{"formula": "Eu6Pt2Au", "sg": "P-31m", "xc": "PET-OMat-S (machine-learned potential)", "lowest ω_opt(Γ) (< 0 if imaginary) [cm⁻¹]": 40.62}
{"formula": "rhombohedral Li₆MoO₆", "sg": "R3̄", "xc": "r2SCAN", "lowest ω_opt(Γ) (< 0 if imaginary) [cm⁻¹]": 182.6, "one-third of the trace of the high-frequency dielectric tensor": 3.685, "isotropically averaged refractive index n(λ → ∞)": 1.920, "optical birefringence (extraordinary minus ordinary)": -0.024}
{"formula": "rhombohedral O₇SSn₄", "sg": "R3", "xc": "MACE-MPA-0 (machine-learned potential)", "lowest ω_opt(Γ) (< 0 if imaginary) [cm⁻¹]": 77.64}
{"formula": "trigonal Cd₂S₂SeZn", "sg": "P3m1", "xc": "LDA", "lowest ω_opt(Γ) (< 0 if imaginary) [cm⁻¹]": 35.37}
{"formula": "hexagonal ordered Sn₁.₅Ge₀.₅N", "sg": "P6₃/mmc", "xc": "MACE-MPA-0 (machine-learned potential)", "lowest ω_opt(Γ) (< 0 if imaginary) [cm⁻¹]": -161.3}
{"formula": "monoclinic Mo₂Ta₅", "sg": "C2/m", "xc": "PBEsol", "lowest ω_opt(Γ) (< 0 if imaginary) [cm⁻¹]": 93.75}
{"formula": "TiPtCo2Si4", "sg": "Pm", "xc": "MACE-MPA-0 (machine-learned potential)", "lowest ω_opt(Γ) (< 0 if imaginary) [cm⁻¹]": 95.14}
{"formula": "MoPF6", "sg": "R-3", "xc": "MACE-MPA-0 (machine-learned potential)", "remark": "doubtful: it relaxed to a cell whose proportions differ from the given one's by over 8%", "lowest ω_opt(Γ) (< 0 if imaginary) [cm⁻¹]": 48.64}
{"formula": "CdZn5S4Te2", "sg": "R3", "xc": "r2SCAN", "lowest ω_opt(Γ) (< 0 if imaginary) [cm⁻¹]": 53.50}
{"formula": "W3Co3Al2", "sg": "R32", "xc": "MACE-MPA-0 (machine-learned potential)", "lowest ω_opt(Γ) (< 0 if imaginary) [cm⁻¹]": -48.15}
{"formula": "tetragonal FeHf₂Ni₉", "sg": "P4/mmm", "xc": "MACE-MPA-0 (machine-learned potential)", "lowest ω_opt(Γ) (< 0 if imaginary) [cm⁻¹]": 85.37}
{"formula": "orthorhombic As₂Sr₃", "sg": "Immm", "xc": "PET-OMat-S (machine-learned potential)", "lowest ω_opt(Γ) (< 0 if imaginary) [cm⁻¹]": 71.95}